{"compound": "ordered Mg0.5Zn0.5O", "space_group": "P2/m", "system": "N atom occupying an O lattice site (next to 4 Mg and 2 Zn), 1 out of 16", "method": "r2SCAN+D3(BJ)", "total magnetic moment per cell [Bohr magnetons]": 1, "largest local magnetic moment (spin contribution) [Bohr magnetons]": 0.474}
{"compound": "PdCs2I2Cl4", "space_group": "I4/mmm", "system": "Rb atom occupying a Cs lattice site, 1 out of 8", "method": "HSE06", "calculated widest band gap in the vicinity of the Fermi level [eV]": 1.695, "calculated gap between the highest occupied and lowest unoccupied levels [eV]": 1.695}
{"compound": "NaK2I3", "space_group": "Immm", "system": "neutral missing K atom, calculated in a cell of 30 atoms", "method": "PBEsol", "remark": "doubtful", "total magnetic moment per cell [Bohr magnetons]": 0.344, "largest local magnetic moment (spin contribution) [Bohr magnetons]": 0.031}
{"compound": "VSrBaO4", "space_group": "Cmcm", "method": "PET-OMat-S (machine-learned potential)", "transverse sound velocity vt of the polycrystalline aggregate [km s⁻¹]": 3.138, "Debye temperature (elastic) [K]": 422.7}
{"compound": "ZrHfCSb", "space_group": "P63mc", "system": "neutral missing Sb atom, calculated in a cell of 32 atoms", "method": "v2-sregTM", "electronic DOS in a window of about ±0.4 eV centered on the Fermi energy [states/eV per atom]": 0.501}
{"compound": "SnSi4CGe4", "space_group": "I-4m2", "system": "B atom occupying a C lattice site, 1 out of 5", "method": "r2SCAN", "a [angstrom]": 3.813, "cell parameter along the c axis [angstrom]": 27.65, "⟨dNN⟩ (dopant site, 4-fold coordination) [angstrom]": 2.222, "change in average atomic volume [%]": 0.626}
{"compound": "Ir2CuZn5", "space_group": "I4/mmm", "system": "Pd substituting for Ir, 1 in 8", "method": "vdW-DF-C09", "remark": "doubtful: it includes the strain energy of another functional's geometry", "substitution energy E_sub [eV]": -0.5}
{"compound": "Y3BiTe2", "space_group": "C2/m", "method": "HISS", "volume [Å3/atom]": 30}
{"compound": "bcc wolfram", "method": "SG4", "bulk modulus [GPa]": 327, "expt.": "bulk modulus 310 GPa (bcc)"}
{"compound": "MoBr4 (molybdenum(IV) bromide)", "space_group": "C2/m", "system": "neutral missing Br atom (site 1 of 3), 30-site supercell, μ_Mo at the Mo-rich limit", "method": "r2SCAN+rVV10", "formation energy E_f [eV]": 1.6}
{"compound": "La2Pd2Cu", "space_group": "C2/m", "system": "Zn substituting for Cu, 1 in 6", "method": "r2SCAN", "a [angstrom]": 9.729, "lattice parameter b [angstrom]": 5.691, "cell parameter along the c axis [angstrom]": 4.582, "⟨dNN⟩ (dopant site, 4-fold coordination) [angstrom]": 2.710, "change in average atomic volume [%]": 0.484}
{"compound": "Au2Y", "space_group": "I4/mmm", "system": "(001) surface, 4.5 Å thick film", "method": "vdW-DF3-opt2", "calculated band-gap energy [eV]": 0.0}
{"compound": "Sn5InGe6Si4", "space_group": "P1", "system": "middle pair", "method": "HSE06", "remark": "doubtful: it includes the strain energy of another functional's geometry", "defect–defect interaction energy (negative if attractive) [eV]": 0.097}
{"compound": "spinel dimagnesium silicate", "system": "Sb atom occupying a Mg lattice site, 1 out of 16", "method": "r2SCAN", "a [angstrom]": 8.159, "⟨dNN⟩ (dopant site, 6-fold coordination) [angstrom]": 2.307, "change in average atomic volume [%]": 3.633}
{"compound": "Ba2LaTaO6", "space_group": "R-3", "system": "Hf substituting for Ba, 1 in 8", "method": "HSE06", "calculated widest band gap in the vicinity of the Fermi level [eV]": 4.086, "calculated gap between the highest occupied and lowest unoccupied levels [eV]": 1.033}
{"compound": "In2ScN3", "space_group": "Immm", "system": "(010) surface, 9.3 Å thick film", "method": "PET-OMat-S (machine-learned potential)", "surface energy σ [J/m²]": 0.7}
{"compound": "Rb2TeAt6", "space_group": "I4/m", "method": "PBEsol", "remark": "doubtful", "reciprocal of the direction-averaged inverse hole effective mass [m₀]": 0.454}
{"compound": "Ti2Si3C5", "space_group": "Imm2", "system": "neutral interstitial H, 50 atoms per supercell, pure elements as reference", "method": "PBEsol", "formation energy E_f [eV]": 0.3}
{"compound": "Ga2Rh3S2", "space_group": "R-3m", "method": "HSE06", "electronic DOS in a window of about ±0.4 eV centered on the Fermi energy [states/eV per atom]": 0.293, "G_VRH [GPa]": 62.74, "Hill-averaged Young's modulus [GPa]": 161.2, "c11 [GPa]": 235.4, "c12 [GPa]": 81.78, "c13 [GPa]": 76.67}
{"compound": "SnSeTe", "space_group": "C2/m", "system": "(110) surface, 15.1 Å thick film", "method": "r2SCAN", "WF [eV]": 4.8}
{"compound": "In5GaAl2N4P4", "space_group": "Pm", "method": "PET-OMAD-S (machine-learned potential)", "G_VRH [GPa]": 41.61, "Hill-averaged Young's modulus [GPa]": 109.0, "largest normal-mode wavenumber at the simulation cell's Brillouin-zone center [1/cm]": 685.1, "mixing energy relative to Ga3AlN2P2 and In3AlN2P2 in the R3m structure [meV per atom]": -35.27, "VRH Poisson's ratio": 0.309, "theoretical Vickers hardness (Hv, empirical model) [GPa]": 6.283}
{"compound": "Si2SO3", "space_group": "C2", "method": "HSE06", "crystal density [g/cm³]": 2.223, "average nearest-neighbor distance [angstrom]": 1.696, "a [angstrom]": 8.904, "lattice parameter b [angstrom]": 4.898, "cell parameter along the c axis [angstrom]": 5.419, "angle β between the conventional lattice vectors a and c [degrees]": 120.5}
{"compound": "Mo3Nb2HfN6", "space_group": "P312", "method": "LAK", "electronic DOS in a window of about ±0.4 eV centered on the Fermi energy [states/eV per atom]": 0.366}
{"compound": "Mg3Hf2ZrNi3", "space_group": "Amm2", "method": "r2SCAN+rVV10", "formation enthalpy [eV/atom]": -0.2}
{"compound": "AsSeCl", "space_group": "C2/m", "system": "neutral antisite Cl on the Se sublattice, 36 atoms per supercell, pure elements as reference", "method": "optB88-vdW", "remark": "doubtful: it includes the strain energy of another functional's geometry", "formation energy E_f [eV]": 0.3}
{"compound": "CrP2 (chromium diphosphide)", "system": "thin film exposing the (100) face, approx. thickness 7 Å, W instead of the outermost Cr", "method": "HSE06", "calculated band-gap energy [eV]": 0.0}
{"compound": "Ga5Ru2Sr", "space_group": "C2/m", "method": "PBEsol", "electronic DOS in a window of about ±0.4 eV centered on the Fermi energy [states/eV per atom]": 0.518}
{"compound": "Pt2MgCa2", "space_group": "Immm", "system": "(100) surface, 8.6 Å thick film", "method": "MGGAC", "remark": "doubtful", "electronic DOS in a window of about ±0.2 eV centered on the Fermi energy [states/eV per atom]": 0.427}
{"compound": "Pb2Lu", "space_group": "I4/mmm", "system": "(101) surface, 10.9 Å thick film", "method": "HSE06", "remark": "doubtful", "electronic DOS in a window of about ±0.2 eV centered on the Fermi energy [states/eV per atom]": 0.668}
{"compound": "VTiZrN4", "space_group": "Cmc21", "method": "PBEsol", "formation enthalpy [eV/atom]": -1.5}
{"compound": "Li2O", "space_group": "P42/mnm", "system": "(001) surface, 9.2 Å film", "method": "HSE06", "calculated band-gap energy [eV]": 4.4, "expt.": "bulk Li2O (Fm-3m): band gap 8.0 eV (single crystal)"}
{"compound": "Ti2Mo3Si4", "space_group": "P21/c", "method": "HSE06", "electronic DOS in a window of about ±0.4 eV centered on the Fermi energy [states/eV per atom]": 0.492}